DFT results

1. MgHg2ZnTe4 (magnesium mercury zinc telluride) in R3m, (11-20) slab, 11.3 Å thick: PET-MAD-S 1.6 (machine-learned potential) surface formation energy 0.25 J/m2